DFT results

Task: estimate the DFT (PBEsol) result for a CoTiSi(0 1 0) slab (Pnma) (7.3 Å thick).
Answer: average DOS within approximately ±0.2 eV of the Fermi level 0.938 states/eV per atom

Q: What does DFT (PBE) give for the point defect Sn_{Si} (10-fold site) in NiCoSi4 (R-3m) (on 1 of 16 sublattice sites) (remark: doubtful: it includes the strain energy of another functional's geometry)?
A: The substitutional energy is 2.04 eV.

Q: What does DFT (PBE) give for the (100) surface of W2Ga5 (P4/mbm) (4.5 Å film)?
A: The calculated band-gap energy is 0.00 eV.

Task: estimate the DFT-LDA result for a two-dimensional crystal of Bi3Se4 (R-3m) (1-layer slab).
Answer: average DOS within approximately ±0.2 eV of the Fermi level 0.330 states/eV per atom

Task: estimate the MACE-MPA-0 (machine-learned potential) result for NiCo2Si6 (Immm).
Answer: volume 13.1 Å^3/atom

Task: estimate the DFT (PBE) result for the point defect Au_{Pt} (6-fold site) in Pt2KSe3 (R-3m) (on 1 of 8 sublattice sites).
Answer: a-axis lattice constant 7.601 Å, c 19.44 Å, ⟨d⟩ from the doped site to its 6 NNs 2.665 Å and volume change per atom 0.541 %

Task: estimate the DFT-LDA result for the point defect V_{Mg}^{0} (6-fold site) in TiZrMg4O8 (C2/m) (28-atom supercell, referenced to the pure elements) (remark: doubtful: it includes the strain energy of another functional's geometry).
Answer: ΔEf 8.65 eV

Q: What does hybrid DFT (HSE06) give for In substituting for Sn in SnS2 (I41/amd) (1 in 8)?
A: The calculated largest gap near EF is 1.442 eV, the calculated gap between the highest occupied and lowest unoccupied levels is 0.000 eV, the total magnetization of the cell is 1 Bohr magnetons and the maximum local spin moment is 0.119 Bohr magnetons.
Measurements on undoped SnS2 (berndtite, P-3m1) find a band gap of 2.1 eV.

Q: What does WC give for an AlB2N3(1 0 0) slab (I-4m2) (5.4 Å thick) (remark: doubtful: it includes the strain energy of another functional's geometry)?
A: The specific surface energy is 1.39 J/m2.

Q: What does DFT (r2SCAN) give for the point defect V_{Cd}^{0} (site 1 of 2) in ZnCd2Mg2Te5 (Cm) (30-atom supercell) (remark: doubtful: the moment doesn't fit the electron count, so bands are partly filled on this k-mesh)?
A: The calculated largest gap near EF is 1.752 eV and the calculated gap between the highest occupied and lowest unoccupied levels is 0.000 eV.

Task: estimate the DFT (r2SCAN) result for the (0001) surface of rhombohedral Sb (R-3m) (11.0 Å film).
Answer: E_vac − EF 4.37 eV
In the lab, Sb (R-3m) shows a work function of 4.7 eV.

Q: What does PBE+D3(BJ) give for a GaInSb2(11-20) slab (P3m1) (4.5 Å thick)?
A: The EA is 3.55 eV.